1. SnTiNb2S8 (space group Cm): r²SCAN density of states N(E) averaged over approximately EF ± 0.4 eV 0.349 states/eV per atom
2. SrCu2Sn (space group P6_3/mmc), (11-20) surface, film thickness 8.8 Å: PET-OMAD-S (machine-learned potential) specific surface energy 0.88 J/m^2
3. MgLaNO (space group Pca2_1), (100) surface, film thickness 5.7 Å: HSE06 theoretical electronic band gap 2.42 eV
4. Co2Pd2Ni5 (space group C2/m): HSE06 (remark: doubtful: the cell isn't fully relaxed) net magnetic moment μ 1.01 μ_B/atom
5. FeBiO4 (space group Cmmm), neutral oxygen interstitial, 24-atom simulation cell: OFR2 (remark: doubtful: the cells may be in different spin or electronic states, so their differences needn't come from the stated change) total spin moment ms of the cell 14.24 Bohr magnetons
6. MnAuAg (space group I4mm), (100) surface, film thickness 6.6 Å: HSE06 (remark: doubtful: it includes the strain energy of another functional's geometry) specific surface energy 1.14 J/m^2
7. Ca2Ti2SnO8 (space group C2/m), (110) surface, 10.5 Å film: SevenNet-0 (machine-learned potential) specific surface energy 0.74 J/m^2
8. InS (space group Pnnm), Ni substituting for S, 1 in 16: r2SCAN+rVV10 (remark: doubtful: it relaxed to a cell whose proportions differ from the given one's by over 8%) theoretical largest energy gap near the Fermi level 1.358 eV, theoretical HOMO-LUMO energy gap ΔEHL 1.358 eV; vs lab value: undoped InS (β, orthorhombic, Pnnm): band gap 2.07 eV (indirect)
9. Y5ZrSb6 (space group C2/m): HSE06 (remark: doubtful: it includes the strain energy of another functional's geometry) formation energy -1.29 eV per atom
10. TiMo4S8Se2, neutral selenium on the molybdenum site (site 3 of 4) in a sheet, 30-atom simulation cell: PBEsol (remark: doubtful) E_vac − EF 5.49 eV
11. ordered Mg0.4Cd0.6S (space group I-4m2), (100) surface, film thickness 4.1 Å: SOGGA theoretical electronic band gap 2.50 eV
12. CsKAcBiTe4 (space group P2/m): MACE-MPA-0 (machine-learned potential) formation energy -1.06 eV per atom